{"compound": "trigonal Te", "space_group": "P3_121", "system": "cell and ions relaxed in r2SCAN+rVV10", "method": "r2SCAN+rVV10 with independent particles and HSE06's gap, where absorption reaches 1 per μm", "calculated optical band gap [eV]": 0.68, "expt.": "band gap = 0.33 eV (298 K)"}